First-principles data

compound & space group & case & theory & remark & lowest optical phonon frequency at Γ (imaginary shown as negative) [cm-1] \\
\hline
Cl4 N4 Sn1 Ti3 & #35 & - & PET-OMat-S+D3(BJ) (machine-learned potential) & - & 84.41 \\
Ba2 Nb1 O6 Ti1 & #123 & - & MACE-MPA-0 (machine-learned potential) & - & -98.53 \\
ordered PbS$_{0.5}$Se$_{0.5}$ & #166 & at 2 GPa & LDA & - & 62.39 \\
wurtzite mercury telluride & - & - & PBEsol & - & 18.95 \\
Cs3 H1 I2 & #123 & - & PET-OMat-S+D3(BJ) (machine-learned potential) & - & -51.87 \\
Cu2O & Pn-3m & - & PBE & - & 68.90 \\
Cs2 Cu1 I6 In1 & #225 & - & PBE+D3 & - & -35.90 \\
BaCu2S2 & I4/mmm & -2% uniaxial strain along [100] & PBEsol & - & 77.34 \\
S4 Sn1 Ti1 & #82 & - & r²SCAN & - & 80.53 \\
MnCoPtNi & Pmmm & - & MACE-MPA-0 (machine-learned potential) & - & 146.8 \\
As1 Ga1 Mg10 & #38 & - & SevenNet-l3i5 (machine-learned potential) & doubtful: it relaxed to a cell whose proportions differ from the given one's by over 8% & 31.91 \\
Al2 Ga1 N4 Y1 & #8 & - & PBEsol & - & 121.7 \\
Ag1 Cl2 Cu1 & #115 & at 2 GPa & PBE+D4 & - & -37.00 \\
As2 In4 N1 P1 & #111 & - & PET-MAD-S 1.6 (machine-learned potential) & - & 62.27 \\
tetragonal diplatinum silicide & - & +1.6% biaxial strain in the (110) plane & PET-MAD-S 1.6 (machine-learned potential) & doubtful & 137.9 \\
wurtzite aluminum arsenide & - & - & PBEsol & - & 67.13 \\